Computed values

Cr6In6P2N (C2/m); r2SCAN; E_f -0.1 eV/atom
Ag2 Au3 Cu1 In4 Sn2 (Pmm2); r2SCAN; mass per unit volume 9.676 g cm⁻³; average distance from each atom to its closest neighbor 2.736 angstrom; unit cell dimension a 4.576 angstrom; cell parameter along the b axis 9.294 angstrom; unit-cell parameter c 6.322 angstrom
Nb1 S6 Sn2 (C2/m), +3% strain applied along the [001] axis; LDA; computed energy band gap 0.0 eV
Bi1 Lu2 N1 (P4/nmm); HISS (remark: doubtful: the k-points may have missed a band edge, or a crossing of bands); computed energy band gap 0.2 eV
Al1 N2 Ti7 (Fm-3m); PBEsol; computed energy band gap 0.0 eV
Bi1 Ca2 Hf1 O6 (P-1), at the lattice parameters of Ba2HfBiO6; LDA; near-Fermi-level density of states (DOS, window half-width ≈ 0.2 eV) 0.345 states/eV per atom
Co2 Fe1 Ga1 (P4/mmm); SevenNet-0 (machine-learned potential); stiffness matrix element C44 100.3 GPa; Hill-averaged Poisson ratio 0.314; speed of sound (longitudinal, polycrystalline) 5.115 km/s; shear sound speed (polycrystalline) 2.666 km/s; Debye temperature from elastic constants 391.8 K
Al4 As3 In1 Sb2 (I-4m2); HSE06; min. optical phonon freq. at Γ (imag. as negative) 53.63 cm^-1
TaCr3S8 (R-3m), spins up-up-down; HSE06; computed energy band gap 0.0 eV
21H-SiC; DD-RSH-CAM; computed direct band gap 4.001 eV [observed: SiC (cubic, F-43m): smallest direct gap 6.0 eV (300 K)]
As1 Ga4 In3 P6 (R3m), biaxially strained by +3% in the (0001) plane; HSE06; mean atomic volume 24 A^3/atom
Br3 Cd3 Sb1 (Pm-3m); LDA; mean atomic volume 26 A^3/atom